First-principles data

ABW-type LiZnPO4·H2O
functional: r2SCAN
largest harvesting figure: 1.4 GPa

triclinic bismuth tantalum oxide (Bi7Ta3O18) (P1)
functional: r2SCAN
largest harvesting figure: 2.8 GPa

C4H6FN3Zn (I-42d)
functional: r2SCAN+rVV10 and r2SCAN
largest harvesting figure: 0.11 GPa

Cs2CoSiO4 (Cmc21)
functional: r2SCAN+U and HSE06
largest harvesting figure: 0.08 GPa